Computed values

HSE06 hybrid DFT gives SnSi3 [Pmn21] (on the lattice of GeSi3) a calculated lowest direct band-gap energy E_dir of 0.450 eV.